At the DFT-r2SCAN level, LaHTeS [Pm] shows a bulk modulus of 31 GPa.